DFT results

Q: What does r²SCAN+rVV10 give for Na_Ge in rhombohedral germanium telluride?
A: The distance from the Na atom to its nearest neighbour, Te (charge -1) is 3.03 Å and the displacement of the Na atom from the lattice site (charge -1) is 0.16 Å.

Task: estimate the DFT-HSE06 result for Naᵢ in rhombohedral antimony telluride.
Answer: distance from the Na atom to its nearest neighbour, Te (charge +1) 3.03 Å